[r2SCAN shifted to the HSE06 gap + SOC] Rb4BiH in Cmcm: long-wavelength refractive index = 2.61, optical permittivity ε_opt = 6.83, refractive index at 589 nm = 2.12, long-wavelength birefringence = 0.115, Δn(589 nm) = 0.367, optical absorption edge at 1 μm⁻¹ (direct transitions only) = 0.97 eV
[r2SCAN+rVV10 shifted to the HSE06 gap] Tl3UNp2Te6 in C2/m: long-wavelength refractive index = 3.09, optical permittivity ε_opt = 9.57, refractive index at 589 nm = 3.39, long-wavelength birefringence = 0.369, Δn(589 nm) = 0.435, optical absorption edge at 1 μm⁻¹ (direct transitions only) = 1.39 eV
[r2SCAN+rVV10 shifted to the HSE06 gap] Sc2In3PuTe6 in C2/m: long-wavelength refractive index = 4.11, optical permittivity ε_opt = 16.9, refractive index at 589 nm = 4.15, long-wavelength birefringence = 0.173, Δn(589 nm) = 0.422, optical absorption edge at 1 μm⁻¹ (direct transitions only) = 0.49 eV
[r2SCAN+rVV10 shifted to the HSE06 gap] CsScP2SeS6 in C2: long-wavelength refractive index = 2.22, optical permittivity ε_opt = 4.92, refractive index at 589 nm = 2.33, long-wavelength birefringence = 0.144, Δn(589 nm) = 0.195, Abbe number (ν_d) = 14
[r2SCAN+U+rVV10 shifted to the HSE06 gap] SnV2Br6 in C2/m: long-wavelength refractive index = 2.10, optical permittivity ε_opt = 4.42, refractive index at 589 nm = 2.19, long-wavelength birefringence = 0.115, Δn(589 nm) = 0.129, Abbe number (ν_d) = 16
[r2SCAN+U+rVV10 shifted to the HSE06 gap] Mg3VBr8 in R-3m: long-wavelength refractive index = 1.84, optical permittivity ε_opt = 3.39, refractive index at 589 nm = 1.87, long-wavelength birefringence = 0.033, Δn(589 nm) = 0.037, Abbe number (ν_d) = 40
[r2SCAN shifted to the HSE06 gap] Rb2CuPdF6 in I4/mmm: long-wavelength refractive index = 1.78, optical permittivity ε_opt = 3.16, refractive index at 589 nm = 1.86, long-wavelength birefringence = 0.072, Δn(589 nm) = 0.095, Abbe number (ν_d) = 11
[r2SCAN shifted to the HSE06 gap] Na3PdSc3O8 in R-3m: long-wavelength refractive index = 2.00, optical permittivity ε_opt = 3.99, refractive index at 589 nm = 2.06, long-wavelength birefringence = 0.196, Δn(589 nm) = 0.226, Abbe number (ν_d) = 20
[r2SCAN shifted to the HSE06 gap] Mn2RhS4 in P4122: long-wavelength refractive index = 3.46, optical permittivity ε_opt = 11.9, refractive index at 589 nm = 3.74, long-wavelength birefringence = 0.109, Δn(589 nm) = 0.046, optical absorption edge at 1 μm⁻¹ (direct transitions only) = 1.15 eV
[r2SCAN shifted to the HSE06 gap + SOC] Li3BiBr6 in C2: long-wavelength refractive index = 2.12, optical permittivity ε_opt = 4.48, refractive index at 589 nm = 2.25, long-wavelength birefringence = 0.053, Δn(589 nm) = 0.064, Abbe number (ν_d) = 9.2
[r2SCAN shifted to the HSE06 gap] CsPuSbO6 in Imma: long-wavelength refractive index = 2.05, optical permittivity ε_opt = 4.22, refractive index at 589 nm = 2.15, long-wavelength birefringence = 0.035, Δn(589 nm) = 0.063, optical absorption edge at 1 μm⁻¹ (direct transitions only) = 2.71 eV
[r2SCAN+U shifted to the HSE06 gap] MnVO4 in Imma: long-wavelength refractive index = 2.44, optical permittivity ε_opt = 5.93, refractive index at 589 nm = 2.58, long-wavelength birefringence = 0.470, Δn(589 nm) = 0.513, Abbe number (ν_d) = 12
[r2SCAN+U shifted to the HSE06 gap] Ba2ZrWO6 in I4/mmm: long-wavelength refractive index = 2.34, optical permittivity ε_opt = 5.46, refractive index at 589 nm = 2.61, long-wavelength birefringence = 0.044, Δn(589 nm) = 0.164, optical absorption edge at 1 μm⁻¹ (direct transitions only) = 2.48 eV
[r2SCAN shifted to the HSE06 gap] Mg2InTaN4 in I-42m: long-wavelength refractive index = 2.26, optical permittivity ε_opt = 5.11, refractive index at 589 nm = 2.34, long-wavelength birefringence = 0.068, Δn(589 nm) = 0.079, Abbe number (ν_d) = 22
[r2SCAN+rVV10 shifted to the HSE06 gap] Rb3CdBr5 in I4/mcm: long-wavelength refractive index = 1.73, optical permittivity ε_opt = 2.99, refractive index at 589 nm = 1.76, long-wavelength birefringence = 0.013, Δn(589 nm) = 0.015, Abbe number (ν_d) = 31
[r2SCAN shifted to the HSE06 gap] CaAg5SbO6 in P-31c: long-wavelength refractive index = 2.35, optical permittivity ε_opt = 5.54, refractive index at 589 nm = 2.58, long-wavelength birefringence = 0.023, Δn(589 nm) = 0.063, optical absorption edge at 1 μm⁻¹ (direct transitions only) = 2.29 eV
[r2SCAN+rVV10 shifted to the HSE06 gap] C26H24N2O4 in P-1: long-wavelength refractive index = 1.78, optical permittivity ε_opt = 3.16, refractive index at 589 nm = 1.82, long-wavelength birefringence = 0.425, Δn(589 nm) = 0.472, Abbe number (ν_d) = 24
[r2SCAN+rVV10 shifted to the HSE06 gap] YCl4 in C2/m: long-wavelength refractive index = 1.63, optical permittivity ε_opt = 2.66, refractive index at 589 nm = 1.65, long-wavelength birefringence = 0.103, Δn(589 nm) = 0.111, Abbe number (ν_d) = 40
[r2SCAN shifted to the HSE06 gap] LaAuN in I4/mmm: long-wavelength refractive index = 3.58, optical permittivity ε_opt = 12.8, refractive index at 589 nm = 3.13, long-wavelength birefringence = 0.466, Δn(589 nm) = 1.139, optical absorption edge at 1 μm⁻¹ (direct transitions only) = 0.66 eV
[r2SCAN shifted to the HSE06 gap + SOC] Ca3PbTe4 in Pmmm: long-wavelength refractive index = 2.97, optical permittivity ε_opt = 8.82, refractive index at 589 nm = 3.39, long-wavelength birefringence = 0.394, Δn(589 nm) = 0.686, optical absorption edge at 1 μm⁻¹ (direct transitions only) = 1.72 eV
[r2SCAN+rVV10 shifted to the HSE06 gap] BiAsS3 in Pnma: long-wavelength refractive index = 3.25, optical permittivity ε_opt = 10.6, refractive index at 589 nm = 4.22, long-wavelength birefringence = 0.051, Δn(589 nm) = 0.564, optical absorption edge at 1 μm⁻¹ (direct transitions only) = 1.69 eV
[r2SCAN+rVV10 shifted to the HSE06 gap] C4H10O in P1: long-wavelength refractive index = 1.55, optical permittivity ε_opt = 2.39, refractive index at 589 nm = 1.56, long-wavelength birefringence = 0.024, Δn(589 nm) = 0.024, Abbe number (ν_d) = 76
[r2SCAN+rVV10 shifted to the HSE06 gap] LiHAt in C2/m: long-wavelength refractive index = 1.83, optical permittivity ε_opt = 3.35, refractive index at 589 nm = 1.88, long-wavelength birefringence = 0.045, Δn(589 nm) = 0.050, Abbe number (ν_d) = 23
[r2SCAN shifted to the HSE06 gap + SOC] AgBiS2 in R-3m: long-wavelength refractive index = 2.97, optical permittivity ε_opt = 8.81, refractive index at 589 nm = 3.68, long-wavelength birefringence = 0.017, Δn(589 nm) = 0.261, optical absorption edge at 1 μm⁻¹ (direct transitions only) = 2.22 eV
[r2SCAN shifted to the HSE06 gap] beta-Li2SO4 in P21/c: long-wavelength refractive index = 1.51, optical permittivity ε_opt = 2.28, refractive index at 589 nm = 1.52, long-wavelength birefringence = 0.007, Δn(589 nm) = 0.007, Abbe number (ν_d) = 89 [measured: refractive index 1.465 (monoclinic, at 589 nm, 298 K), size of the birefringence 0.01 (at 589 nm)]
[r2SCAN+U+rVV10 shifted to the HSE06 gap] Tl2WOF5 in I4mm: long-wavelength refractive index = 1.85, optical permittivity ε_opt = 3.41, refractive index at 589 nm = 1.89, long-wavelength birefringence = 0.100, Δn(589 nm) = 0.109, Abbe number (ν_d) = 27
[r2SCAN+U+rVV10 shifted to the HSE06 gap] K2MoI4Cl2 in C2/m: long-wavelength refractive index = 2.27, optical permittivity ε_opt = 5.16, refractive index at 589 nm = 2.02, long-wavelength birefringence = 0.105, Δn(589 nm) = 0.378, optical absorption edge at 1 μm⁻¹ (direct transitions only) = 1.03 eV
[r2SCAN shifted to the HSE06 gap] Cs2LiNd(BO3)2 in Pbcm: long-wavelength refractive index = 1.72, optical permittivity ε_opt = 2.96, refractive index at 589 nm = 1.74, long-wavelength birefringence = 0.017, Δn(589 nm) = 0.017, Abbe number (ν_d) = 55
[r2SCAN shifted to the HSE06 gap] Ag3SnP7 in P21/m: long-wavelength refractive index = 3.65, optical permittivity ε_opt = 13.3, refractive index at 589 nm = 4.98, long-wavelength birefringence = 0.219, Δn(589 nm) = 1.435, optical absorption edge at 1 μm⁻¹ (direct transitions only) = 1.46 eV
[r2SCAN shifted to the HSE06 gap] Ba2Sr(AsO4)2 in R-3m: long-wavelength refractive index = 1.78, optical permittivity ε_opt = 3.18, refractive index at 589 nm = 1.80, long-wavelength birefringence = 0.015, Δn(589 nm) = 0.015, Abbe number (ν_d) = 55
[r2SCAN+rVV10 shifted to the HSE06 gap] Tl2TcCl4F2 in C2/m: long-wavelength refractive index = 2.08, optical permittivity ε_opt = 4.33, refractive index at 589 nm = 2.17, long-wavelength birefringence = 0.216, Δn(589 nm) = 0.273, Abbe number (ν_d) = 14
[r2SCAN+rVV10 shifted to the HSE06 gap] CsNpBr6 in C2/c: long-wavelength refractive index = 2.06, optical permittivity ε_opt = 4.26, refractive index at 589 nm = 2.32, long-wavelength birefringence = 0.024, Δn(589 nm) = 0.073, optical absorption edge at 1 μm⁻¹ (direct transitions only) = 1.89 eV